Calculated properties

Task: estimate the rev-vdW-DF2 result for the reaction Ti(N(CH3)2)2(Cp)* → Ti(N(CH3)2)2* + (Cp)* on Si-terminated C54-TiSi2(111) (remark: this method puts whole depositions too far uphill; the surface itself rearranges).
Answer: reaction energy at infinite separation of the adsorbed species 0.42 eV

Q: What does r²SCAN+rVV10 give for the reaction [C4H12NSi]* + Ru(tmm)(CO)3 → [C4H12NSi]Ru(tmm)(CO)2* + CO (Ru(tmm)(CO)3 = tricarbonyl(trimethylenemethane)ruthenium) at a full inhibitor layer of bis(dimethylamino)dimethylsilane (bound by SiMe2(NMe2)2 + H* → SiC4H12N* + C2H7N; 1.4 per nm²) on Cu native-oxide surrogate, Cu2O(100) with 5.6 bridging OH per square nanometer (1.43 nm² cell) (remark: not checked against measurements)?
A: The adsorbed-product state energy with respect to the isolated reactants is 0.55 eV and the overall energy change of reaction from isolated reactants to isolated products is 0.83 eV.

Task: estimate the HSE06-D3(BJ)//r²SCAN+rVV10 with a ωB97M-V cluster correction result for the reaction H* + H* → H2(g) (recombinative desorption) with one atom from each of two neighbouring top atoms that aren't dimerised (GeH-H and SnH-H) on H-passivated Ge(001)-(2×1) (2.56 nm² cell) (remark: not checked against measurements).
Answer: energy of reaction to the separated products -0.18 eV, ΔEr to the adsorbed product state, prior to desorption -0.24 eV and ΔE_des of the gaseous product 0.06 eV

Task: estimate the optB88-vdW//rev-vdW-DF2 result for breakdown of Mo(CH3)I3 already adsorbed on molybdenum (110) into MoI3* and CH3* (remark: this method puts whole depositions too far uphill; a bond is so stretched that an adsorbate may be little more than its pieces).
Answer: reaction energy at infinite separation of the adsorbed species -0.48 eV